Calculated properties

DFT (r2SCAN) run on a-InGaZnO4 (cooling rate 270 K/ps), O atom (bonded to 1 In and 2 Ga; 3.28 Å from the defect) at interstitial H (charge +1; as a hydroxyl; nearest metals Zn at 2.3 Å, Zn at 2.4 Å, Ga at 2.5 Å, Ga at 2.8 Å and In at 3.2 Å) (remark: not checked against measurements; a learned potential made the glass; without the cell's charged background, about 0.2 eV higher per unit of positive charge; with the core hole its sign may differ) finished: initial-state contribution to the O 1s binding energy shift from the average over O atoms in the defect-free film = 0.68 eV, initial-state O 1s core-level shift (CLS) from the same atom's binding energy in the pristine structure = 0.01 eV